DFT results

At the r2SCAN+U level, the random-alloy phase of YTi0.5Cr0.5O3 (Pnma) shows a ΔH_mix of 5.2 meV per atom, an enthalpic interaction parameter of 0.105 eV per shared site, a spin magnetisation per atom of 0.00 μB/atom, a mass density of 5.50 g/cm3 and a relative excess volume V^E/V_Vegard of 0.1 %.
According to HSE06, Se-site F in SnSiSe3 (P21/c) (site 4e at 0.51 0.72 0.81) has a (-1/+1) CTL above the VBM of 1.19 eV and a (-1/+1) CTL below the CBM of 1.02 eV.
At the r2SCAN with HSE06 band edges level, Ba3In2O6 (I4/mmm) shows a p-type limit of E_F − E_V of 0.45 eV and an n-type Fermi-level limit below the conduction band edge of -0.31 eV.
According to r2SCAN with HSE06 band edges, F on O's site in Ca2MgO3 (P-3m1) (site 2d at 1/3 2/3 0.85) has a (0/+1) CTL above the VBM of 5.68 eV and a (0/+1) CTL below the CBM of 0.05 eV.
According to r²SCAN, the Al_Zn–Zn_Al double antisite in ZnAlON (Pmc21) (charge: 0) has an E_f (close antisite pair) of 0.71 eV.
According to r²SCAN, a neutral Ir vacancy in CaInIrO6 (P-31c) (Ir-rich) has a ΔE_f without atomic relaxation of 12.49 eV and a variation of the total magnetic moment of 3.1 Bohr magnetons.
According to r2SCAN with HSE06 band edges, interstitial S in AgZnPS4 (Pna21) (in the growth that favours it most) has a ΔE_f(q = +2) with the Fermi energy at the VBM of 0.58 eV, a ΔE_f(q = 0) with the Fermi energy at the VBM of 1.54 eV and a ΔE_f(q = -2) with the Fermi energy at the VBM of 6.78 eV.
According to CCSD(T) embedded in RPA+, C migration by the vacancy mechanism in Al2O3 (corundum, on O's site, paired with a vacancy of O, charge -2) (remark: At the highest saddle the closed shell isn't the lowest electronic state; this method missed its lab check) has a 3D migration barrier of 5.15 eV.
According to r2SCAN+U+rVV10, the (011) facet of Mn(H2PO4)2·2H2O (P21/c) (top layer half a plane of H4O2, then O, PO, H, HO, O, half a plane of H4O2 and H, from the bulk band edges) has an E_vac − E_VBM of 5.4 eV.
At the r2SCAN with HSE06 band edges level, Mg-site Li in MgSn2O3 (Pnma) shows a (-1/0) CTL above the VBM of 0.04 eV and a (-1/0) CTL below the CBM of 1.59 eV.
At the r2SCAN with HSE06 band edges level, antisite Zn on the Be sublattice in BeZnSi2P4 (I-4) (in the growth that favours it most) shows a ΔE_f(q = 0) with the Fermi energy at the VBM of 0.02 eV.
According to r2SCAN+rVV10, the random-alloy phase of Sn0.636Zr0.364Se2 (P-3m1) has a formation energy from the elements of -0.8 eV/atom.
According to r²SCAN, a neutral Ge vacancy in BaPdGe (P213) (Ge-rich) has a defect formation enthalpy ΔH_f of 2.8 eV.
At the r²SCAN level, the (110) facet of Np2Co2In (P4/mbm) (top layer half a plane of In, then Np) shows a perpendicular relaxation of the outermost indium atoms away from the slab's central plane of 0.01 angstrom.
According to r²SCAN, the (01-12) surface of NdAu3Al7 (R-3c) (ending in half a plane of Al over Au and, on the other side, ending in half a plane of Al over Al and AuAl) has an average surface energy of 1.42 J m-2 and an average tensile surface stress (τ_11 + τ_22)/2 of 0.9 N/m.
According to r2SCAN with HSE06 band edges, Sr on Sc's site in Sr6Sc2Al4O15 (C2) has a (-1/0) CTL above the VBM of 1.44 eV and a (-1/0) CTL below the CBM of 4.34 eV.